First-principles data

P grain-boundary diffusion in fcc Rh along the Σ5 (210)[001] symmetric tilt boundary
functional: r2SCAN meta-GGA
remark: this method missed its lab check
energy of substitutional P relative to the lowest-energy P configuration there: 0.12 eV
energy of the P_Rh–V_Rh pair relative to the most stable P state there: 1.21 eV
relative energy of the P interstitial or interstitialcy, referenced to the most stable P state there: 0.00 eV

reactant complex of the gas-phase protolysis MoO2(acac)2 + HCl → MoO2(acac)Cl + Hacac, singlet; Hacac: acetylacetone (enol), acac: acetylacetonate
functional: PW6B95-D3(BJ)//ωB97X-D3(BJ)
remark: not checked against measurements
enthalpy minus the summed enthalpies of the isolated reactants, all at 298 K: -29.9 kJ/mol

bare tetragonal SrTiO3(001), SrO-ended, recoil ejection of Sr from the surface, outward normal impulse on the strontium atom, bound to the surface via 8 oxygen neighbors and recessed 0.19 Å from the highest atom, recoil energy 11.77 eV, one trajectory in a 1.21 nm² cell at 0 K
functional: r2SCAN molecular dynamics
local moment μ_Sr (within atomic spheres, t = 10.14 fs): 0.00 μB
local moment μ_Sr (within atomic spheres, t = 21.35 fs): 0.00 μB
local moment μ_Sr (within atomic spheres, t = 33.5 fs): 0.00 μB
local moment μ_Sr (within atomic spheres, t = 44.71 fs): 0.00 μB
local moment μ_Sr (within atomic spheres, t = 60.47 fs): 0.00 μB
local moment μ_Sr (within atomic spheres, t = 78.47 fs): 0.00 μB

monoclinic HfO2 (space group P21/c), S on O's site next to Sc on Hf's site, charge +3, on the O site with 3 Hf at 2.04 to 2.14 Å
functional: r2SCAN meta-GGA
remark: such values missed their lab check, which had only other elements
defect-induced change in the 4f binding energy of one hafnium atom 3.0 Å from the center of the defect (initial-state model, relative to the perfect crystal): 0.64 eV
defect-induced change in the 4f binding energy of one hafnium atom 3.1 Å from the center of the defect (initial-state model, relative to the perfect crystal): 0.83 eV
defect-induced change in the 4f binding energy of one hafnium atom 3.6 Å from the center of the defect (initial-state model, relative to the perfect crystal): 0.90 eV
defect-induced change in the 4f binding energy of one hafnium atom 3.8 Å from the center of the defect (initial-state model, relative to the perfect crystal): 0.76 eV

Si dangling bond with two Si and one O back bonds near the Si(001)/HfO2 interface, 0.4 Å into the Si from interface 1, the upper (001) face of Si against HfO2, total charge 0, reaction: Si-H → bare Si + H in a nearby bond
functional: HSE06 + transition-state theory with a kT/h prefactor
remark: one path at one site in one model; this method missed its lab check
log₁₀ of the forward reaction rate (s⁻¹) including zero-point energy at 125 °C: -22.0
log₁₀ of the forward reaction rate (s⁻¹) including zero-point energy at 400 °C: -7.5

free-standing (101)-cut membrane of rutile-structured SnO2 (P42/mnm) comprising 2 cationic layers, without adsorbed species
functional: r2SCAN+rVV10
remark: not checked against measurements; the k-mesh can miss a band edge
Eea relative to the bulk conduction-band edge (mean of both sides): 6.15 eV

a-InGaZnO (In:Ga:Zn = 3:1:1), In atom (bonded to 5 O; 3.95 Å from the defect) at interstitial H (charge -1; as a hydroxyl; nearest metals Zn at 2.6 Å, In at 2.9 Å, In at 2.9 Å, Ga at 3.0 Å and In at 3.1 Å)
functional: LAK on r2SCAN geometries
remark: such values missed their lab check, which had only other elements; a learned potential made the glass; it may ionize in a larger cell; metals trap two of the electrons, and in HSE06 such forms are almost never as stable as charge +1
indium-115 quadrupolar coupling C_Q: 72 MHz

corundum (Al2O3), defect pair of a Hf-on-Al substitution and a Zr-on-Al substitution (Hf_Al–Zr_Al), charge +1, spin 1/2, about C3 symmetry, nucleus: Zr with 6 O at 2.02 to 2.18 Å, part of the defect and with the most spin
functional: r2SCAN on HSE06 geometries
remark: not checked against measurements
CQ(⁹¹Zr): -16.6 MHz